* ZrSi2 [Cmcm], O trapped at a vacancy of Zr, O next to 2 Si, including the vacancy's formation, O taken from O2 gas, removed Zr referred to the pure element: r2SCAN meta-GGA (remark: not checked against measurements) solution energy (without zero-point energy) 1.53 eV, solution energy (with zero-point energy) 1.56 eV
* ZrC [Fm-3m, #225], W at the Zr position (W_Zr): RPBE on r2SCAN geometries (remark: not checked against measurements) solution energy (against bulk W and bulk Zr) 1.66 eV
* Mo3Al [Pm-3n], substitutional Bi impurity at the Al site: r2SCAN meta-GGA (remark: not checked against measurements) solution energy (against bulk Bi and bulk Al) 2.99 eV
* W2C [P-31m, #162], In at the W position (In_W): r2SCAN meta-GGA (remark: not checked against measurements) solution energy (against bulk In and bulk W) 2.65 eV
* ScAl [Pm-3m, #221], W at the Sc position (W_Sc): r2SCAN meta-GGA (remark: not checked against measurements) solution energy (against bulk W and bulk Sc) 2.39 eV
* amorphous ZnSnO3, one H2O molecule, at one cell's lowest site, centred 2.42 Å from the nearest atom of the undisturbed glass, closest contact H to O 1.71 Å: rev-vdW-DF2 on r2SCAN+rVV10 geometries (remark: not checked against measurements; a learned potential made the glass; for the intact gas, which may also react with the glass; the energy may include a settling of the glass; a lower site may be missing) solution energy (from the free gas, negative if bound) -0.43 eV
* Ga_i in amorphous LaAlO3, charge 0, mean over cells' lowest sites: PBEsol on r2SCAN geometries (remark: not checked against measurements; a learned potential made the glass; charge or spin leaves the guest in some cells) solution energy (against bulk Ga) 1.95 eV, solution energy (against a free Ga atom) -1.11 eV
* Zr [P63/mmc, #194], substitutional Cr atom (Cr_Zr): optB86b-vdW on r2SCAN geometries (remark: not checked against measurements) solution energy (against bulk Cr) 1.21 eV
* TaN [P-62m, #189], Ag at an interstitial site (Ag_i): PBEsol on r2SCAN geometries (remark: not checked against measurements; may not be converged with the cell's size; it pushes an atom of N off its site) solution energy (against bulk Ag) 9.87 eV
* interstitial Ti atom in OSG (SiCOH) with two methyl groups per three Si atoms, charge +1, Fermi level at mid-gap, mean over cells' lowest sites: r2SCAN meta-GGA (remark: not checked against measurements; the glass is a bond-switching model) solution energy (against bulk Ti) 1.37 eV, solution energy (against a free Ti atom) -3.27 eV
* amorphous ZrSiO4, one Kr atom, at one cell's lowest site, centred 2.75 Å from the nearest atom of the undisturbed glass, closest contact Kr to O 2.93 Å: r2SCAN on r2SCAN+rVV10 geometries (remark: not checked against measurements; a learned potential made the glass) solution energy (from the free gas, negative if bound) 0.30 eV
* an extra In atom in amorphous La2Si2O7, charge +2, Fermi level at mid-gap, mean over cells' lowest sites: r2SCAN+rVV10 on r2SCAN geometries (remark: not checked against measurements; a learned potential made the glass) solution energy (against bulk In) 0.68 eV, solution energy (against a free In atom) -1.97 eV
* WSi2 [I4/mmm, #139], Nb at the W position (Nb_W), rich limits set by the pure elements or spontaneous vacancies, ignoring other compounds: r2SCAN meta-GGA (remark: not checked against measurements; may not be converged with the cell's size) solution energy (W-rich, Nb from bulk Nb) -0.48 eV, solution energy (Si-rich, Nb from bulk Nb) -1.42 eV
* an extra Y atom in organosilicate glass (SiCOH) with one methyl group to three Si, charge +1, Fermi level at mid-gap, mean over cells' lowest sites: DD-PBE0 on r2SCAN geometries (remark: not checked against measurements; the glass is a bond-switching model) solution energy (against a free Y atom) -5.23 eV
* HfB2 [P6/mmm, #191], V_B–Cl complex, Cl next to 1 B, including the vacancy's formation, Cl taken from Cl2 gas, removed B referred to the pure element: r2SCAN meta-GGA (remark: not checked against measurements) solution energy (without zero-point energy) 9.09 eV, solution energy (with zero-point energy) 9.14 eV
* Ti2AlN [P63/mmc], Sn on N's site: RPBE on r2SCAN geometries (remark: not checked against measurements) solution energy (against bulk Sn and N2) 9.32 eV
* Ti2CN [I41/amd, #141], Zr at the Ti position (Zr_Ti), an ordered alloy: RPBE on r2SCAN geometries (remark: not checked against measurements) solution energy (against bulk Zr and bulk Ti) 0.47 eV
* TiSi [Pnma, #62], Pd at the Ti position (Pd_Ti), rich limits set by the pure elements or spontaneous vacancies, ignoring other compounds: optB86b-vdW on r2SCAN geometries (remark: not checked against measurements) solution energy (Ti-rich, Pd from bulk Pd) 1.85 eV, solution energy (Si-rich, Pd from bulk Pd) 0.30 eV
* Mo [Im-3m, #229], substitutional K atom (K_Mo): r2SCAN meta-GGA (remark: not checked against measurements) solution energy (against bulk K) 6.61 eV
* RuTi [Pm-3m, #221], Au at the Ti position (Au_Ti), rich limits set by the pure elements or spontaneous vacancies, ignoring other compounds: optB86b-vdW on r2SCAN geometries (remark: not checked against measurements; may not be converged with the cell's size) solution energy (Ru-rich, Au from bulk Au) 0.55 eV, solution energy (Ti-rich, Au from bulk Au) 2.08 eV
* Zr_i in amorphous Ni60Nb40, relaxed from the largest voids, mean over sites: r2SCAN meta-GGA (remark: not checked against measurements; a learned potential made the glass) solution energy (against bulk Zr) 0.91 eV
* RuSi [Pm-3m, #221], Pd at the Si position (Pd_Si): optB86b-vdW on r2SCAN geometries (remark: not checked against measurements; may not be converged with the cell's size) solution energy (against bulk Pd and bulk Si) 1.64 eV
* TiN [Fm-3m, #225], V_N–C complex, C next to 6 Ti, including the vacancy's formation, C taken from diamond, removed N referred to the pure element: r2SCAN meta-GGA (remark: not checked against measurements) solution energy (without zero-point energy) 1.55 eV
* Al3Sc [Pm-3m], Re on Al's site: RPBE on r2SCAN geometries (remark: not checked against measurements) solution energy (against bulk Re and bulk Al) 0.51 eV
* NbAl3 [I4/mmm, #139], Os at the Nb position (Os_Nb): RPBE on r2SCAN geometries (remark: not checked against measurements) solution energy (against bulk Os and bulk Nb) 1.32 eV
* CoAl [Pm-3m, #221], V_Al–Br complex, Br next to 8 Co and 6 Al, including the vacancy's formation, Br taken from Br2 gas, removed Al referred to the pure element: PBEsol on rescaled r2SCAN geometries (remark: not checked against measurements; run without spin, though r2SCAN would give the crystal moments) solution energy (without zero-point energy) 4.89 eV, solution energy (with zero-point energy from r2SCAN) 4.90 eV
* TiC [Fm-3m, #225], Ga at the C position (Ga_C), rich limits set by the pure elements or spontaneous vacancies, ignoring other compounds: RPBE on r2SCAN geometries (remark: not checked against measurements) solution energy (Ti-rich, Ga from bulk Ga) 3.08 eV, solution energy (C-rich, Ga from bulk Ga) 3.58 eV
* VN [P-6m2, #187], Cd at the N position (Cd_N), rich limits set by the pure elements or spontaneous vacancies, ignoring other compounds: r2SCAN meta-GGA (remark: not checked against measurements; a structure wasn't relaxed in its final electronic state) solution energy (V-rich, Cd from bulk Cd) 10.51 eV, solution energy (N-rich, Cd from bulk Cd) 13.22 eV
* TaSi2 [P6222, #180], V_Ta–B complex, B next to 4 Si, including the vacancy's formation, B taken from α-rhombohedral B, removed Ta referred to the pure element: r2SCAN meta-GGA (remark: not checked against measurements) solution energy (without zero-point energy) 4.27 eV
* Mo3Si [Pm-3n, #223], Cu at the Si position (Cu_Si): RPBE on r2SCAN geometries (remark: not checked against measurements) solution energy (against bulk Cu and bulk Si) 1.43 eV
* an extra P atom in amorphous Ta40W35Si25, relaxed from the largest voids, mean over sites: r2SCAN meta-GGA (remark: not checked against measurements; a learned potential made the glass; the glass settled further at some sites) solution energy (against bulk P) -0.62 eV
* W_i in amorphous TiO2, charge +6, Fermi level at mid-gap, mean over cells' lowest sites: PBEsol on r2SCAN geometries (remark: not checked against measurements; a learned potential made the glass) solution energy (against bulk W) -5.47 eV, solution energy (against a free W atom) -14.62 eV